Calculated properties

Within HSE03, ScAl3C3 [P63/mmc] (+0.5% uniaxial strain along [0001]) (remark: doubtful: the step to a band edge, which was taken from another method's bands, may not hold here) is found to have a calculated band gap of 0.6 eV. Within PET-OMat-S (machine-learned potential), Fe₂PtPd [I4/mmm, tetragonal] is found to have a formation energy of -0.2 eV per atom. Cs₂Ge₂Br₃I₃ [Pmmm, orthorhombic] (P = 1.5 GPa) was studied in MACE-MPA-0 (machine-learned potential), where its volume equals 37 Å³ per atom. InGaSb₂ [P3m1, trigonal] was studied in LDA, where its formation energy equals -0.1 eV per atom. Ge5Si7 [Pmm2] was studied in PBEsol, where its calculated smallest direct gap equals 0.386 eV. Within PET-MAD-S 1.6+D3(BJ) (machine-learned potential), BiSbS₃ [R3m, rhombohedral] is found to have a lowest optical phonon at the zone centre (negative if imaginary) of 45.72 cm⁻¹. CdZnSn4O10 [Amm2] (on the lattice of MgZnSn4O10) was studied in PBEsol+U, where its calculated band gap equals 0.8 eV. Pb₃Se₂Te [P3̄m1, trigonal] (+1.5% biaxial strain parallel to (0001), zero out-of-plane strain) was studied in GFN1-xTB (tight binding), where its energy relative to the unstrained cell equals 7.677 meV/atom and its mean in-plane stress, positive in tension equals 2.941 GPa.